Calculated properties

a-Al<sub>2</sub>O<sub>3</sub> (7.2 F/nm²), surface F atom (bonded to Al, and to Zr of the adsorbate; 0.3 Å above the adsorbate-free surface's top heavy atom) beside intact adsorbed ZrCl4, coverage 0.90 per nm²
functional: r²SCAN on r²SCAN+rVV10 geometries
remark: one small patch, and a learned potential made the glass; the surface is metastable, as it has a lower form; a bond of the surface opens
Bader charge of F (ground state): -0.81 e
Bader charge of F (with the core hole, counting its charge): -0.04 e

TiN(111) slab capped by a complete O plane in place of the next N plane, with one O–H bond per three capping O atoms, F atom (bonded to B; accepting an H bond from O; one of 3 alike) of intact adsorbed BF3, coverage 1.08 per nm²
functional: r²SCAN on r²SCAN+rVV10 geometries
remark: an idealized termination
Bader charge of F (ground state): -0.84 e
Bader charge of F (with the core hole, counting its charge): -0.02 e
adsorbate's gain of Bader electrons with the core hole (which overstates the charge transfer): 0.18

wurtzite gallium nitride (space group P6<sub>3</sub>mc), fluorine in an interstitial position, charge +1, atom: F with 1 N at 1.52 Å and 1 Ga at 1.92 Å, part of the defect
functional: r²SCAN
Bader charge of F (ground state): -0.55 e

fluorite calcium fluoride, defect pair of a native fluorine interstitial and hydrogen in an interstitial position, charge 0, atom: F with 1 H at 1.00 Å, 8 F at 2.32 to 2.47 Å and 5 Ca at 2.63 to 2.85 Å, part of the defect
functional: r²SCAN
Bader charge of F (ground state): -0.82 e
change in the Bader charge of F (from the perfect crystal): 0.03 e